DFT results

Compound	Symmetry	System	Method	Surface energy [J/m²]
CsHIF7	P-1	(010) surface, 15.5 Å film	DFT-HSE06	0.1